DFT results

The (100) facet of YNiP₂ (yttrium nickel phosphide) (I-4m2, #119) (thickness t = 5.7 Å) was studied in r2SCAN, where its mean density of states in a window of roughly ±0.2 eV centred on E_F equals 0.539 states/eV per atom.
The (10-10) facet of BaIrO₃ (barium iridium oxide) (P6₃mc, #186) (thickness t = 4.9 Å) was studied in HSEsol, where its mean density of states in a window of roughly ±0.2 eV centred on E_F equals 0.281 states/eV per atom.
The (110) facet of intermetallic CoCuAl₂ (Fm-3m, #225) (thickness t = 8.2 Å) was studied in LDA, where its mean density of states in a window of roughly ±0.2 eV centred on E_F equals 0.560 states/eV per atom.
Within HSE06, intermetallic CoV (Pm-3m, #221) is found to have a mean density of states in a window of roughly ±0.2 eV centred on E_F of 0.245 states/eV per atom, a spin polarization near the Fermi level of 67.54 % and a maximum atom-resolved spin moment of 1.833 μ_B.
The (11-20) surface of IrCu3 (R-3m) (7.8 Å film) was studied in r²SCAN+SOC (remark: doubtful), where its mean density of states in a window of roughly ±0.2 eV centred on E_F equals 0.578 states/eV per atom.
Within PBEsol, intermetallic V₃Ru₂Ga₂ (R-3m, #166) is found to have a mean density of states in a window of roughly ±0.2 eV centred on E_F of 0.535 states/eV per atom.
The (001) facet of intermetallic Pt₇Ag₄ (C2/m, #12) (thickness t = 20.1 Å) was studied in SG4, where its mean density of states in a window of roughly ±0.2 eV centred on E_F equals 0.860 states/eV per atom.
The (100) surface of NbPd8 (I4/mmm) (16.5 Å film) was studied in HSE06, where its mean density of states in a window of roughly ±0.2 eV centred on E_F equals 0.465 states/eV per atom.